First-principles data

amorphous ternary oxide containing indium and zinc in a mole ratio of 1 to 1, In atom (with a share of the trapped electrons; neighbours O at 2.10, 2.27 and 2.35 Å; H at 2.28 Å; nearest metal In at 2.92 Å; 1.86 Å from the defect) at an O vacancy holding one H (charge -1; as H on metal; the missing O was bonded to 4 In; nearest metals In at 1.9 Å, In at 2.1 Å, In at 2.3 Å, In at 2.6 Å and Zn at 3.1 Å)
functional: LAK on r2SCAN geometries
remark: such values missed their lab check, which had only other elements; a learned potential made the glass; it may ionize in a larger cell; metals trap two of the electrons, and in HSE06 such forms are almost never as stable as charge +1
quadrupole coupling C_Q of ¹¹⁵In: -370 MHz
field-gradient asymmetry η: 0.80

amorphous In2O3, In atom (bonded to 6 O at 2.06 to 2.61 Å), defect-free, quenched sample 4
functional: DFT-r2SCAN
remark: such values missed their lab check, which had only other elements; a learned potential made the glass
quadrupole coupling C_Q of ¹¹⁵In: 187 MHz
field-gradient asymmetry η: 0.71

amorphous InGaZnO4 (cooled at 270 K/ps), In atom (with a share of the trapped electrons; neighbours O at 2.11, 2.18, 2.19, 2.44 and 2.58 Å; nearest metal Ga at 2.72 Å; 1.71 Å from the defect) at an O vacancy (charge 0; the missing O was bonded to 2 In and 1 Ga; nearest metals Ga at 1.6 Å, In at 1.7 Å, In at 2.5 Å, In at 3.5 Å and In at 3.5 Å)
functional: LAK on r2SCAN geometries
remark: such values missed their lab check, which had only other elements; a learned potential made the glass
quadrupole coupling C_Q of ¹¹⁵In: 163 MHz
field-gradient asymmetry η: 0.48

amorphous 2:2:1 indium-gallium-zinc oxide, In atom (bonded to 5 O; to 4 O without the defect; 3.76 Å from the defect) at interstitial H (charge -1; as H on metal; nearest metals Zn at 1.6 Å, In at 2.1 Å, Ga at 2.7 Å, In at 2.8 Å and In at 3.3 Å)
functional: HSE06 on r2SCAN geometries
remark: such values missed their lab check, which had only other elements; a learned potential made the glass; usually not the lowest form at this charge; includes a lasting rearrangement of the glass
quadrupole coupling C_Q of ¹¹⁵In: 198 MHz